First-principles data

HSE06 hybrid DFT predicts that KAuTe [Pmma] has a calculated band gap of 2.11 eV.